First-principles data

cubic CeAg₂Ga (Fm3̄m)
functional: HSE06 hybrid DFT
electronic density of states near the Fermi level (within about 0.2 eV): 0.287 states/eV per atom
DOS spin polarization near E_F: -5.14 %
highest spin moment of any atom: 0.994 Bohr magnetons

tetragonal HfZrIn (P4/nmm), -1.2% biaxial strain in the (110) plane
functional: r2SCAN meta-GGA
electronic density of states near the Fermi level (within about 0.2 eV): 0.809 states/eV per atom
strain energy per atom: 4.650 meV atom⁻¹
average in-plane normal stress (+ tensile, − compressive): -2.772 GPa

PtBiTe (Pmn21), +0.8% uniaxial strain along [001]
functional: DFT (PBEsol)
electronic density of states near the Fermi level (within about 0.2 eV): 0.524 states/eV per atom
strain energy per atom: 0.503 meV atom⁻¹
uniaxial stress (tension positive): 0.745 GPa

CaAlF6 (Fm-3m)
functional: HSE06 hybrid DFT
electronic density of states near the Fermi level (within about 0.2 eV): 1.219 states/eV per atom
G_H: 19.76 GPa
isotropic Young's modulus in the Voigt–Reuss–Hill (VRH) scheme: 53.35 GPa
c11: 138.0 GPa
c12: 19.81 GPa
c44: 7.43 GPa

rhombohedral GaB₃N₃As (R3m)
functional: DFT-LDA
electronic density of states near the Fermi level (within about 0.2 eV): 0.067 states/eV per atom

cubic PdCuZn₂ (Fm3̄m)
functional: rSCAN
electronic density of states near the Fermi level (within about 0.2 eV): 0.291 states/eV per atom
average electron speed at the Fermi level: 11.82 10⁵ m/s

rhombohedral copper gallium telluride (CuGaTe₂) (R3̄m)
functional: r2SCAN meta-GGA
electronic density of states near the Fermi level (within about 0.2 eV): 0.577 states/eV per atom
average electron speed at the Fermi level: 6.846 10⁵ m/s
isotropically averaged Drude plasma energy: 6.039 eV
bare in-plane plasma frequency ω_p,ab: 6.008 eV
Drude plasma energy ħω_p along the c axis: 6.101 eV
bulk resistivity × MFP, directional mean: 10.61 10⁻¹⁶ Ω m²

orthorhombic W₂Mo (Cmcm)
functional: DFT (PBEsol)
electronic density of states near the Fermi level (within about 0.2 eV): 0.508 states/eV per atom

tetragonal SrZnPt₂Sn (I4̄m2)
functional: r2SCAN meta-GGA
electronic density of states near the Fermi level (within about 0.2 eV): 0.431 states/eV per atom
isotropically averaged Drude plasma energy: 5.690 eV
bare in-plane plasma frequency ω_p,ab: 6.026 eV
Drude plasma energy ħω_p along the c axis: 4.951 eV
bulk resistivity × MFP, directional mean: 12.27 10⁻¹⁶ Ω m²
basal-plane resistivity scaling figure of merit (ρ_0λ): 10.73 10⁻¹⁶ Ω m²

tetragonal La₂YCd (P4/mmm)
functional: DFT-LDA
remark: doubtful
electronic density of states near the Fermi level (within about 0.2 eV): 1.464 states/eV per atom

rhombohedral Ti₂SbS (R3m)
functional: BLYP
electronic density of states near the Fermi level (within about 0.2 eV): 0.695 states/eV per atom
average electron speed at the Fermi level: 3.587 10⁵ m/s

tetragonal NbRh₂Hg (I4/mmm)
functional: HSE12
electronic density of states near the Fermi level (within about 0.2 eV): 0.318 states/eV per atom
average electron speed at the Fermi level: 7.362 10⁵ m/s